compound & case & method & remark & segregation energy from substitutional solution in bulk copper (negative when the solute is bound) [eV] \\
\hline
P at the Σ13 (320)[001] symmetric tilt grain boundary in fcc Cu & substituting on the most open Cu site, one solute atom per 0.69 nm² & r2SCAN & this method missed its lab check & 0.09 \\